* bare m-WO3(001) surface, ordered monolayer of the amine C8H19N (R-NH2 → RNH2*, R = octyl), 1.84 × 10¹⁴ molecules/cm², 1 per cell: rev-vdW-DF2 (remark: this kind of calculation missed its lab check; such changes were mostly too negative) surface-dipole contribution to the work function change on coating (vacuum-level step, no band bending) -1.27 eV
* [WO2(C3H3O4)(OH)(H2O)](aq), distorted octahedral, singlet, ligand bound by 2 carboxyl O, protonated at carboxyl O; ligand, in any protonation state: malonate: ωB97M-V/SMD//B3LYP-D4 with no outer waters q_IAO(W) 2.05 e, intrinsic atomic orbital charge on the malonate ligand -0.43 e, average IAO charge per oxo ligand -0.69 e, IAO fragment charge of coordinated H2O 0.15 e, IAO partial charge of the OH ligand -0.39 e, max q_IAO(H) 0.445 e